Simulation summary

1. neutral complex [NbOF$_{2}$(OH)(H$_{2}$O)$_{2}$] in water, distorted octahedral, singlet: B3LYP-D4/C-PCM with no outer waters highest vibrational wavenumber in the harmonic approximation 3834 1/cm
2. wurtzite GaN co-doped with Mg (16.7% of cation sites) and Zr (16.7% of cation sites), (0001) film at 0% biaxial strain, one quasi-random Ga32Mg8Zr8N48 cell: LDA (remark: not checked against measurements) kt2 (electromechanical coupling) 11.4 %
3. diamond cubic Si (Fd-3m), As on Si's site next to a vacancy of Si, in the lowest form on its migration path: HSE06 (remark: a rival form or path lies close; the same calculation in r2SCAN missed its lab check) P$_{min}$ (q = 0), lowest principal value of the elastic dipole tensor P$_{ij}$ (P > 0 for expansion) -22.9 eV, median of the three elastic dipole tensor eigenvalues for the defect with charge 0 (positive when the crystal tends to expand) -5.4 eV, maximum eigenvalue of the elastic dipole tensor P$_{ij}$ for q = 0 (positive = expansive) 0.3 eV
4. a parallel bilayer of PtSe2 on SnS2 in AbC BcA stacking, sites lettered from the bottom, anions in capitals, strained to a common lattice: LDA (remark: not checked against measurements) stacking energy relative to AbC AbC 4.33 meV per unit cell, perpendicular distance between facing atomic planes of neighbouring layers 2.759 angstrom, Δφ (electrostatic potential in vacuum, above minus below) 74.1 mV, interlayer shear frequency ω$_{S}$ in the rigid-layer model 20.8 1/cm, interlayer breathing frequency ω$_{LB}$ in the rigid-layer model 35.2 1/cm